DFT results

r²SCAN run on TaNi9Ge2 (space group P4/mmm) finished: Fermi-level DOS projected onto Ta 5d orbitals (per eV per Ta atom) = 0.19, Fermi-level DOS projected onto Ni 3d orbitals (per eV per Ni atom) = 0.31, Fermi-level DOS projected onto Ge 4s orbitals (per eV per Ge atom) = 0.004, Fermi-level DOS projected onto Ge 4p orbitals (per eV per Ge atom) = 0.30
r²SCAN run on PrNi₉In₂ (space group P4/mbm) finished: Fermi-level DOS projected onto Pr 5d orbitals (per eV per Pr atom) = 0.35, Fermi-level DOS projected onto Ni 3d orbitals (per eV per Ni atom) = 0.80, Fermi-level DOS projected onto In 5s orbitals (per eV per In atom) = 0.061, Fermi-level DOS projected onto In 5p orbitals (per eV per In atom) = 0.26
r²SCAN run on SrCa₅Au₆ (space group Cmmm) finished: Fermi-level DOS projected onto Sr 4d orbitals (per eV per Sr atom) = 0.93, Fermi-level DOS projected onto Ca 3d orbitals (per eV per Ca atom) = 0.67, Fermi-level DOS projected onto Au 5d orbitals (per eV per Au atom) = 0.050
r²SCAN run on Pd3AuBi (space group P21/m) finished: Fermi-level DOS projected onto Pd 4d orbitals (per eV per Pd atom) = 0.35, Fermi-level DOS projected onto Au 5d orbitals (per eV per Au atom) = 0.11, Fermi-level DOS projected onto Bi 6s orbitals (per eV per Bi atom) = 0.092, Fermi-level DOS projected onto Bi 6p orbitals (per eV per Bi atom) = 0.47
r2SCAN+rVV10 run on K2PaUSe4 (space group P2/m) finished: Fermi-level DOS projected onto Pa 6d orbitals (per eV per Pa atom) = 0.29, Fermi-level DOS projected onto Pa 5f orbitals (per eV per Pa atom) = 1.45, Fermi-level DOS projected onto U 6d orbitals (per eV per U atom) = 0.54, Fermi-level DOS projected onto U 5f orbitals (per eV per U atom) = 0.24, Fermi-level DOS projected onto Se 4p orbitals (per eV per Se atom) = 0.040
r²SCAN run on CaCo₄P₂ (space group P4₂/mnm) finished: Fermi-level DOS projected onto Ca 3d orbitals (per eV per Ca atom) = 0.16, Fermi-level DOS projected onto Co 3d orbitals (per eV per Co atom) = 1.04, Fermi-level DOS projected onto P 3p orbitals (per eV per P atom) = 0.22
r²SCAN run on CoNi₂ (space group C2/c) finished: Fermi-level DOS projected onto Co 3d orbitals (per eV per Co atom) = 0.80, Fermi-level DOS projected onto Ni 3d orbitals (per eV per Ni atom) = 0.77
r²SCAN run on CaIrGaSn (space group C2/m) finished: Fermi-level DOS projected onto Ca 3d orbitals (per eV per Ca atom) = 0.29, Fermi-level DOS projected onto Ir 5d orbitals (per eV per Ir atom) = 0.46, Fermi-level DOS projected onto Ga 4s orbitals (per eV per Ga atom) = 0.028, Fermi-level DOS projected onto Ga 4p orbitals (per eV per Ga atom) = 0.36, Fermi-level DOS projected onto Sn 5s orbitals (per eV per Sn atom) = 0.042, Fermi-level DOS projected onto Sn 5p orbitals (per eV per Sn atom) = 0.35
r²SCAN run on TiNbAuZn (space group Pmmm) finished: Fermi-level DOS projected onto Ti 3d orbitals (per eV per Ti atom) = 0.93, Fermi-level DOS projected onto Nb 4d orbitals (per eV per Nb atom) = 1.26, Fermi-level DOS projected onto Au 5d orbitals (per eV per Au atom) = 0.16, Fermi-level DOS projected onto Zn 3d orbitals (per eV per Zn atom) = 0.022
r²SCAN run on PdAuAl2 (space group P4/mmm) finished: Fermi-level DOS projected onto Pd 4d orbitals (per eV per Pd atom) = 0.12, Fermi-level DOS projected onto Au 5d orbitals (per eV per Au atom) = 0.060, Fermi-level DOS projected onto Al 3p orbitals (per eV per Al atom) = 0.21
r²SCAN run on Hf₃NiRh₂InAl₂ (space group Amm2) finished: Fermi-level DOS projected onto Hf 5d orbitals (per eV per Hf atom) = 0.52, Fermi-level DOS projected onto Ni 3d orbitals (per eV per Ni atom) = 0.38, Fermi-level DOS projected onto Rh 4d orbitals (per eV per Rh atom) = 0.42, Fermi-level DOS projected onto In 5s orbitals (per eV per In atom) = 0.018, Fermi-level DOS projected onto In 5p orbitals (per eV per In atom) = 0.37, Fermi-level DOS projected onto Al 3p orbitals (per eV per Al atom) = 0.35
r²SCAN run on RhPdZnAl (space group P4mm) finished: Fermi-level DOS projected onto Rh 4d orbitals (per eV per Rh atom) = 0.38, Fermi-level DOS projected onto Pd 4d orbitals (per eV per Pd atom) = 0.17, Fermi-level DOS projected onto Zn 3d orbitals (per eV per Zn atom) = 0.008, Fermi-level DOS projected onto Al 3p orbitals (per eV per Al atom) = 0.26
r2SCAN+rVV10 run on Rb₃Ce₂HfSe₆ (space group C2/m) finished: Fermi-level DOS projected onto Ce 5d orbitals (per eV per Ce atom) = 0.58, Fermi-level DOS projected onto Ce 4f orbitals (per eV per Ce atom) = 1.16, Fermi-level DOS projected onto Hf 5d orbitals (per eV per Hf atom) = 1.74, Fermi-level DOS projected onto Se 4p orbitals (per eV per Se atom) = 0.058
r²SCAN run on Sr₂AuZn₂ (space group C2/m) finished: Fermi-level DOS projected onto Sr 4d orbitals (per eV per Sr atom) = 0.68, Fermi-level DOS projected onto Au 5d orbitals (per eV per Au atom) = 0.044, Fermi-level DOS projected onto Zn 3d orbitals (per eV per Zn atom) = 0.005
r²SCAN run on V12MnGe3 (space group Pmmm) finished: Fermi-level DOS projected onto V 3d orbitals (per eV per V atom) = 0.94, Fermi-level DOS projected onto Mn 3d orbitals (per eV per Mn atom) = 0.52, Fermi-level DOS projected onto Ge 4s orbitals (per eV per Ge atom) = 0.014, Fermi-level DOS projected onto Ge 4p orbitals (per eV per Ge atom) = 0.11
r²SCAN run on KRu₂O₆ (space group P-31m) finished: Fermi-level DOS projected onto Ru 4d orbitals (per eV per Ru atom) = 0.41, Fermi-level DOS projected onto O 2p orbitals (per eV per O atom) = 0.14